We ran HSE on ZnCd2Se3 [P3m1] (-2% uniaxial strain along [0001]) and found that its lowest optical phonon frequency at Γ (imaginary shown as negative) is 23.91 cm^-1.
When LiAlS2 [R-3m] is calculated with PET-MAD-S 1.6 (machine-learned potential), the stiffness matrix element C44 is 33.92 GPa, the polycrystalline Poisson's ratio ν (Hill average) is 0.207, the longitudinal acoustic velocity (polycrystalline average) is 7.141 km s⁻¹, the speed of sound (shear waves, polycrystal) is 4.339 km s⁻¹ and the Debye temperature ΘD from the average sound velocity is 566.9 K.
When TiCd2 [P6/mmm] is calculated with MS2, the net magnetization is 0.3 μB per atom.
When Sc2AgZn [Cmcm] is calculated with r²SCAN, the density of states N(E) averaged over approximately EF ± 0.2 eV is 0.679 states/eV per atom.
When Sn9Si [R3m] (+2% biaxial strain in the (0001) plane) is calculated with PET-MAD-S 1.6 (machine-learned potential) (remark: without LO-TO splitting), the highest phonon wavenumber at q = 0 (without LO–TO splitting) is 309 cm^-1.
We ran LDA on Ti3Sn [Pm-3n] and found that its ΔEf is -0.4 eV/atom.
When Ti2Cu3Ag [P-6m2] is calculated with PET-OMAD-S (machine-learned potential), the K0 is 135 GPa.
When NbAl2Mn3 [P4/mmm] is calculated with r²SCAN, the density ρ is 5.779 g cm⁻³, the ⟨dNN⟩ is 2.683 Å, the length of lattice vector a is 3.176 Å, the cell parameter along the c axis is 8.877 Å and the average Nb-site bond length (14 nearest neighbors) is 2.870 Å.